Crystal & System & Functional & Remark & Result \\
\hline
H on O's site in a stack of monoclinic HfO2(010) between Mo(110) electrodes with 5.6 more O per nm² & 1.8 Å from the electrode's outer plane at interface 1, at a site bonded to 2 Hf + 1 Mo, 9.4×10¹³ per cm² & LAK & one site in one model & ΔN_Bader of the electrode due to the defect (positive for electrons gained) 0.45; charge state of the H atom by Bader charge partitioning -0.65 e \\
O_i in an m-HfO₂(001) stack with Ti₃AlC(001) electrodes on both sides & interface #1, 1.9 Å from the electrode's outermost atomic layer, 7.5×10¹³/cm² & r²SCAN & one site in one model & ΔN_Bader of the electrode due to the defect (positive for electrons gained) -0.84; distance from the O atom to its nearest bonded neighbour, Al 1.86 angstrom; charge state of the O atom by Bader charge partitioning -1.53 e \\
Mg-substituted Si site in an a-SiO₂ stack with Mo(110) electrodes on both sides and 1.8 more O per square nanometre & distance to the outermost electrode plane 3.2 Å, interface 1, in am-SiO₂, coordination 4 O, sheet density 8.9×10¹³ cm⁻² & LAK & one site in one model; includes another atom's leaving its site & ΔN_Bader of the electrode due to the defect (positive for electrons gained) -1.24; charge state of the Mg atom by Bader charge partitioning 1.76 e \\
V_O in Ru(0001)/a-Al₂O₃/Ru(0001) & distance to the outermost electrode plane 3.5 Å, interface 1, in am-Al₂O₃, coordination 3 Al, sheet density 10.5×10¹³ cm⁻² & HSE06 & one site in one model; run without spin & ΔN_Bader of the electrode due to the defect (positive for electrons gained) 1.16; d_min(Al–Al) across the vacancy 3.11 angstrom \\
Al on Hf's site in a stack of monoclinic HfO2(001) between TaC(001) electrodes & 2.2 Å from the electrode's outer plane at interface 1, at a site bonded to 1 C + 5 O, 7.5×10¹³ per cm² & HSE06 & one site in one model & ΔN_Bader of the electrode due to the defect (positive for electrons gained) -0.26; charge state of the Al atom by Bader charge partitioning 2.54 e \\
O_i in the W(110)/a-SiO₂/W(110) stack with 1.8 excess O per nm² & interface #2, 2.0 Å from the electrode's outermost atomic layer, 8.8×10¹³/cm² & r²SCAN & one site in one model & ΔN_Bader of the electrode due to the defect (positive for electrons gained) -0.29; distance from the O atom to its nearest bonded neighbour, Si 1.6 angstrom; charge state of the O atom by Bader charge partitioning -1.46 e \\
an O vacancy in a stack of monoclinic HfO2(010) between Pt(111) electrodes & 2.1 Å from the electrode's outer plane at interface 1, at a site bonded to 2 Hf + 1 Pt, 9.4×10¹³ per cm² & HSE06 & one site in one model; run without spin & ΔN_Bader of the electrode due to the defect (positive for electrons gained) 0.91 \\
H-substituted O site in an a-HfO₂ layer stack contacted by TaN(001) electrodes & d = 1.7 Å from the electrode's outermost plane, interface 1, 3 Hf + 1 Ta coordination, 8.0×10¹³ cm^-2 & LAK & one site in one model & ΔN_Bader of the electrode due to the defect (positive for electrons gained) 0.51; charge state of the H atom by Bader charge partitioning -0.69 e \\
interstitial O in a stack of amorphous HfO2 and amorphous SiO2 between TiN(001) electrodes with 1.7 more O per nm² & 10.5 Å from the electrode's outer plane at interface 1 (with the amorphous HfO2) and 1.7 Å from the boundary between the oxides, in the amorphous HfO2, 8.6×10¹³ per cm² & LAK & one site in one model; the defect moves or rebonds away from this site & ΔN_Bader of the electrode due to the defect (positive for electrons gained) -0.97; charge state of the O atom by Bader charge partitioning -1.33 e \\
V_O in a TiN(001)/m-HfO₂(010)/TiN(001) stack & in monoclinic HfO₂, 4.4 Å from the outermost electrode layer at interface 2, site with 4 Hf nearest neighbours, areal density 9.4×10¹³ cm⁻² & LAK & one site in one model & ΔN_Bader of the electrode due to the defect (positive for electrons gained) 0.01 \\
interstitial O in a stack of monoclinic ZrO2(010) between TiN(001) electrodes & 2.1 Å from the electrode's outer plane at interface 2, 9.2×10¹³ per cm² & LAK & one site in one model; the defect moves or rebonds away from this site & ΔN_Bader of the electrode due to the defect (positive for electrons gained) -0.61; charge state of the O atom by Bader charge partitioning -1.39 e \\
Mg-substituted Al site in an a-Al₂O₃ stack with Mo(110) electrodes on both sides and 6.2 more O per square nanometre & z = 2.5 Å from the electrode's outer plane, interface 1, 5 O coordination, 8.9×10¹³ cm⁻² & HSE06 & one site in one model & ΔN_Bader of the electrode due to the defect (positive for electrons gained) -0.39; charge state of the Mg atom by Bader charge partitioning 1.74 e \\
W on Al's site in a stack of amorphous Al2O3 between W(110) electrodes with 6.2 more O per nm² & z = 2.4 Å from the electrode's outer plane, interface 1, 4 O coordination, 8.8×10¹³ cm⁻² & HSE06 & one site in one model; includes another atom's leaving its site & ΔN_Bader of the electrode due to the defect (positive for electrons gained) 0.43; charge state of the W atom by Bader charge partitioning 1.99 e \\
V_O in an W(110)/m-HfO₂(010)/W(110) stack & in monoclinic HfO₂, 4.4 Å from the outermost electrode layer at interface 2, site with 3 Hf nearest neighbours, areal density 9.4×10¹³ cm⁻² & r²SCAN & one site in one model; only metastable here & ΔN_Bader of the electrode due to the defect (positive for electrons gained) 0.47; d_min(Hf–Hf) across the vacancy 3.59 angstrom \\
an O vacancy in a stack of amorphous Al2O3 between Pt(111) electrodes & 9.0 Å from the electrode's outer plane at interface 2, in the amorphous Al2O3, at a site bonded to 3 Al, 9.9×10¹³ per cm² & r²SCAN & one site in one model & ΔN_Bader of the electrode due to the defect (positive for electrons gained) 1.36; d_min(Al–Al) across the vacancy 3.24 angstrom \\
O_i in an Ru(0001)/a-HfO₂/Ru(0001) stack & interface #2, 1.5 Å from the electrode's outermost atomic layer, 10.5×10¹³/cm² & PBEsol & one site in one model & ΔN_Bader of the electrode due to the defect (positive for electrons gained) -0.91; charge state of the O atom by Bader charge partitioning -1.16 e \\
interstitial H in a stack of orthorhombic Hf0.5Zr0.5O2 between TiN(111) electrodes with 5.6 more O per nm² & interface #2, 2.2 Å from the electrode's outermost atomic layer, 6.3×10¹³/cm² & HSE06 & one site in one model; run without spin & ΔN_Bader of the electrode due to the defect (positive for electrons gained) -0.39; charge state of the H atom by Bader charge partitioning -0.52 e \\
substitutional H at the O site in an amorphous SiO₂ stack between TiN(001) electrodes with 1.7 extra O/nm² & d = 2.0 Å from the electrode's outermost plane, interface 1, 2 Si + 1 Ti coordination, 8.6×10¹³ cm^-2 & LAK & one site in one model & ΔN_Bader of the electrode due to the defect (positive for electrons gained) -0.48; charge state of the H atom by Bader charge partitioning -0.75 e \\
C on O's site in a stack of amorphous SiO2 between Ru(0001) electrodes with 1.1 more O per nm² & 1.1 Å from the electrode's outer plane at interface 1, at a site bonded to 1 Ru + 1 Si, 10.5×10¹³ per cm² & HSE06 & one site in one model; the defect moves or rebonds away from this site; run without spin & ΔN_Bader of the electrode due to the defect (positive for electrons gained) -0.01; charge state of the C atom by Bader charge partitioning -1.29 e \\
Al on Zr's site in a stack of orthorhombic Hf0.5Zr0.5O2 between W(001) electrodes with 6.0 more O per nm² & 3.1 Å into the orthorhombic Hf₀.₅Zr₀.₅O₂ from the electrode's terminating plane at interface 1, site bound to 7 O atoms, 7.5×10¹³/cm² & r²SCAN & one site in one model & ΔN_Bader of the electrode due to the defect (positive for electrons gained) -0.36; distance from the Al atom to its nearest bonded neighbour, O 1.81 angstrom; charge state of the Al atom by Bader charge partitioning 2.58 e \\
O_i in an Pt(111)/a-ZrO₂/Pt(111) stack & interface #1, 1.1 Å from the electrode's outermost atomic layer, 9.9×10¹³/cm² & HSE06 & one site in one model; run without spin & ΔN_Bader of the electrode due to the defect (positive for electrons gained) -0.98; charge state of the O atom by Bader charge partitioning -1.02 e \\
La in place of Al in the a-Al₂O₃ stack between TaN(001) electrodes, with an added 4.8 O/nm² & z = 2.6 Å from the electrode's outer plane, interface 1, 4 O coordination, 8.0×10¹³ cm⁻² & r²SCAN & one site in one model & ΔN_Bader of the electrode due to the defect (positive for electrons gained) 0.06; distance from the La atom to its nearest bonded neighbour, O 2.23 angstrom; charge state of the La atom by Bader charge partitioning 2.12 e \\